First-principles data

| formula | space group | functional | remark | net magnetic moment [μB per atom] |
|---|---|---|---|---|
| NaRuO3 | R-3 | r2SCAN | - | 0.00 |
| lithium cobalt oxide Li20Co11O32 | C2, No. 5 | r2SCAN+U | the magnetic order is undecided | 0.08 |
| potassium barium manganese oxide KBaMnO4 | Pnma, No. 62 | r2SCAN+U | the magnetic order is undecided | 0.29 |
| sodium copper telluride NaCu3Te2 | R-3m, No. 166 | r2SCAN+rVV10 | - | 0.00 |